* BaSrH3Br in C2/m, No. 12: PBEsol (remark: doubtful) conduction-band effective mass 0.51 m_e
* Cs4Ag2TaNbSe8 in F222: rev-vdW-DF2 conduction-band effective mass 2.61 m_e